Computed values

[PET-OMAD-S (machine-learned potential)] BaSrZr2O6 (P4/mmm), -1% biaxial strain in the (001) plane: energy relative to the unstrained cell = 3.282 meV/atom, mean in-plane stress, positive in tension = -3.745 GPa
[DFT (PBE)] Ba2ScTaO6 (Pmm2), -1.5% axial strain in the [100] direction: energy relative to the unstrained cell = 2.742 meV/atom, uniaxial stress, positive in tension = -4.019 GPa
[PET-OMAD-S+D3(BJ) (machine-learned potential)] Ba3SnS5 (I4/mcm), +3% equibiaxial strain in (001), other strain components zero: energy relative to the unstrained cell = 12.15 meV/atom, mean in-plane stress, positive in tension = 2.268 GPa
[DFT (PBEsol)] InGa2P2As (Imm2), +1.2% axial strain in the [100] direction: energy relative to the unstrained cell = 1.026 meV/atom, uniaxial stress, positive in tension = 1.271 GPa